crystal	space group	system	method	ionisation energy [eV]
(11-20) rhombohedral PbCdTe2 surface	R-3m	6.6 Å film	PBE	4.54